crystal & space group & system & method & remark & result \\
\hline
4H-CSi & P6₃mc, hexagonal & point defect Sc(Si), 4H polytype, charge -1, on the Si site with 4 C at 1.88 to 1.89 Å, atom: C with 3 Si at 1.82 to 1.83 Å and 1 Sc at 2.11 Å, 2.1 Å from the defect & r²SCAN & - & Bader charge of C (ground state) -2.65 e; change in the Bader charge of C (from the perfect crystal) 0.08 e \\
bare TiN (100) substrate & - & C atom (bonded to 3 H and F) of intact adsorbed CH3F, at a coverage of 0.86/nm² & r²SCAN on r²SCAN+rVV10 geometries & the hole is probably overscreened in this small cell & Bader charge of C (with the core hole, counting its charge) -0.72 e; adsorbate's gain of Bader electrons with the core hole (which overstates the charge transfer) 0.77 \\
α-Al₂O₃ (0001) (hydroxylated, bridging OH: 15.3 nm⁻²) & - & C atom (in a molecule with no bond to the surface; bonded to 3 H and N; one of 4 alike) of intact adsorbed SiMe2(NMe2)2, at a coverage of 0.73/nm² & r²SCAN on r²SCAN+rVV10 geometries & - & Bader charge of C (ground state) 0.32 e; Bader charge of C (with the core hole, counting its charge) -0.77 e; adsorbate's gain of Bader electrons with the core hole (which overstates the charge transfer) 0.07; range of the initial-state C 1s shifts over the like atoms (highest less lowest) 0.25 eV \\
pristine p(2×2)-reconstructed Ge(100) with buckled dimers & - & C atom (in C2H6In; bonded to 3 H and In; one of 2 alike) of the adsorbed product of the step InMe3 → InMe2* + Me*, at a coverage of 0.78/nm² & r²SCAN on r²SCAN+rVV10 geometries & the product may have lower forms & Bader charge of C (ground state) -0.29 e; Bader charge of C (with the core hole, counting its charge) -1.20 e; adsorbate's gain of Bader electrons with the core hole (which overstates the charge transfer) 0.30 \\